Simulation summary

| Formula | Space group | Case | Theory | Volume [Å³ per atom] |
|---|---|---|---|---|
| CoMoSi | P-62m | at 3 GPa | PBEsol | 12.4 |
| W₃Ti | Cmmm | - | PBEsol | 15.7 |
| NbW₂Mo₃ | C2/m | - | PBEsol | 15.8 |
| Cu₂NbN₂Br | P6̄m2 | - | LDA | 12.5 |